Calculated properties

Compound	Symmetry	System	Method	Remark	Net spin on all the In atoms [electrons]	Net spin on all the O atoms [electrons]	Net spin on all the Ti atoms [electrons]
bixbyite In2O3	Ia-3	Ti on In's site next to a vacancy of In, charge -1, spin 1/2, on the In site with 6 O at a mean 2.18 Å and the In site with 6 O at a mean 2.19 Å, about C1 symmetry	DD-PBE0 on HSE06 geometries	this charge is never the stable one	-0.02	1.02	0.00